First-principles data

[r2SCAN] CaLa₂C [P3̄m1, no. 164]: theoretical bandgap = 0.00 eV